Relaxed structures from a DFT study of Re (P63/mmc); in shear on (10-10) along [-12-10]

They can include metastable forms, forms that only their symmetry keeps from distorting, and reference structures, such as a clean host or a free molecule. Many lattices were held, and may come from another functional.

The crystal (Re), relaxed in r2SCAN with its shear strain held at 1.4% and its other strains free:
{"group": "P2_1/m", "cell": {"a": 2.74, "b": 4.461, "c": 2.756, "beta": 119.38}, "sites": [["Re", "2e", 0.1667, 0.25, 0.8315]]}

The crystal (Re), relaxed in r2SCAN with its shear strain held at 3.5% and its other strains free:
{"group": "P2_1/m", "cell": {"a": 2.719, "b": 4.458, "c": 2.755, "beta": 118.42}, "sites": [["Re", "2e", 0.1674, 0.25, 0.3287]]}

The crystal (Re), relaxed in r2SCAN with its shear strain held at 7% and its other strains free:
{"group": "P2_1/m", "cell": {"a": 2.692, "b": 4.446, "c": 2.751, "beta": 116.67}, "sites": [["Re", "2e", 0.1704, 0.25, 0.325]]}

The crystal (Re), relaxed in r2SCAN with its shear strain held at 10.5% and its other strains free:
{"group": "P2_1/m", "cell": {"a": 2.681, "b": 4.414, "c": 2.743, "beta": 114.71}, "sites": [["Re", "2e", 0.1757, 0.25, 0.8205]]}

The crystal (Re), relaxed in r2SCAN with its shear strain held at 17.5% and its other strains free:
{"group": "P2_1/m", "cell": {"a": 2.674, "b": 4.343, "c": 2.727, "beta": 110.72}, "sites": [["Re", "2e", 0.192, 0.25, 0.3062]]}

The crystal (Re), relaxed in r2SCAN with its shear strain held at 21% and its other strains free:
{"group": "P2_1/m", "cell": {"a": 2.67, "b": 4.317, "c": 2.718, "beta": 108.74}, "sites": [["Re", "2e", 0.1985, 0.25, 0.8]]}

The crystal (Re), relaxed in r2SCAN with its shear strain held at 12.25% and its other strains free:
{"group": "P2_1/m", "cell": {"a": 2.675, "b": 4.402, "c": 2.74, "beta": 113.75}, "sites": [["Re", "2e", 0.3224, 0.75, 0.6815]]}

The crystal (Re), relaxed in r2SCAN with its shear strain held at 15.61% and its other strains free:
{"group": "P2_1/m", "cell": {"a": 2.676, "b": 4.357, "c": 2.732, "beta": 111.79}, "sites": [["Re", "2e", 0.1885, 0.25, 0.3094]]}

The crystal (Re), relaxed in r2SCAN with its shear strain held at 14% and its other strains free:
{"group": "P2_1/m", "cell": {"a": 2.671, "b": 4.39, "c": 2.735, "beta": 112.76}, "sites": [["Re", "2e", 0.1801, 0.25, 0.3161]]}

The crystal (Re), relaxed in PBEsol with its shear strain held at 1.4% and its other strains free:
{"group": "P2_1/m", "cell": {"a": 2.74, "b": 4.452, "c": 2.756, "beta": 119.39}, "sites": [["Re", "2e", 0.3333, 0.75, 0.6684]]}

The crystal (Re), relaxed in PBEsol with its shear strain held at 3.5% and its other strains free:
{"group": "P2_1/m", "cell": {"a": 2.719, "b": 4.45, "c": 2.756, "beta": 118.43}, "sites": [["Re", "2e", 0.333, 0.75, 0.6711]]}

The crystal (Re), relaxed in PBEsol with its shear strain held at 7% and its other strains free:
{"group": "P2_1/m", "cell": {"a": 2.691, "b": 4.44, "c": 2.752, "beta": 116.69}, "sites": [["Re", "2e", 0.1693, 0.25, 0.8253]]}

The crystal (Re), relaxed in PBEsol with its shear strain held at 10.5% and its other strains free:
{"group": "P2_1/m", "cell": {"a": 2.677, "b": 4.415, "c": 2.744, "beta": 114.76}, "sites": [["Re", "2e", 0.1738, 0.25, 0.3219]]}

The crystal (Re), relaxed in PBEsol with its shear strain held at 14% and its other strains free:
{"group": "P2_1/m", "cell": {"a": 2.665, "b": 4.393, "c": 2.736, "beta": 112.82}, "sites": [["Re", "2e", 0.1772, 0.25, 0.8186]]}

The crystal (Re), relaxed in PBEsol with its shear strain held at 17.5% and its other strains free:
{"group": "P2_1/m", "cell": {"a": 2.662, "b": 4.366, "c": 2.726, "beta": 110.8}, "sites": [["Re", "2e", 0.1827, 0.25, 0.3138]]}

The crystal (Re), relaxed in PBEsol with its shear strain held at 21% and its other strains free:
{"group": "P2_1/m", "cell": {"a": 2.666, "b": 4.322, "c": 2.719, "beta": 108.78}, "sites": [["Re", "2e", 0.192, 0.25, 0.8059]]}

The crystal (Re), relaxed in PBEsol with its shear strain held at 19.25% and its other strains free:
{"group": "P2_1/m", "cell": {"a": 2.666, "b": 4.336, "c": 2.724, "beta": 109.78}, "sites": [["Re", "2e", 0.1893, 0.25, 0.8085]]}

The crystal (Re), relaxed in PBEsol with its shear strain held at 16.57% and its other strains free:
{"group": "P2_1/m", "cell": {"a": 2.661, "b": 4.375, "c": 2.729, "beta": 111.35}, "sites": [["Re", "2e", 0.1806, 0.25, 0.8154]]}

The crystal (Re), relaxed in RPBE with its shear strain held at 1.4% and its other strains free:
{"group": "P2_1/m", "cell": {"a": 2.767, "b": 4.499, "c": 2.783, "beta": 119.39}, "sites": [["Re", "2e", 0.1667, 0.25, 0.3317]]}

The crystal (Re), relaxed in RPBE with its shear strain held at 3.5% and its other strains free:
{"group": "P2_1/m", "cell": {"a": 2.745, "b": 4.496, "c": 2.782, "beta": 118.43}, "sites": [["Re", "2e", 0.1672, 0.25, 0.3291]]}

The crystal (Re), relaxed in RPBE with its shear strain held at 7% and its other strains free:
{"group": "P2_1/m", "cell": {"a": 2.717, "b": 4.485, "c": 2.778, "beta": 116.69}, "sites": [["Re", "2e", 0.3306, 0.75, 0.6743]]}

The crystal (Re), relaxed in RPBE with its shear strain held at 10.5% and its other strains free:
{"group": "P2_1/m", "cell": {"a": 2.703, "b": 4.459, "c": 2.77, "beta": 114.76}, "sites": [["Re", "2e", 0.1739, 0.25, 0.8223]]}

The crystal (Re), relaxed in RPBE with its shear strain held at 14% and its other strains free:
{"group": "P2_1/m", "cell": {"a": 2.692, "b": 4.438, "c": 2.763, "beta": 112.82}, "sites": [["Re", "2e", 0.1773, 0.25, 0.819]]}

The crystal (Re), relaxed in RPBE with its shear strain held at 21% and its other strains free:
{"group": "P2_1/m", "cell": {"a": 2.693, "b": 4.365, "c": 2.746, "beta": 108.78}, "sites": [["Re", "2e", 0.1925, 0.25, 0.8056]]}

The crystal (Re), relaxed in RPBE with its shear strain held at 19.25% and its other strains free:
{"group": "P2_1/m", "cell": {"a": 2.692, "b": 4.383, "c": 2.749, "beta": 109.78}, "sites": [["Re", "2e", 0.3108, 0.75, 0.691]]}

The crystal (Re), relaxed in RPBE with its shear strain held at 17.5% and its other strains free:
{"group": "P2_1/m", "cell": {"a": 2.688, "b": 4.412, "c": 2.752, "beta": 110.79}, "sites": [["Re", "2e", 0.3174, 0.75, 0.6856]]}
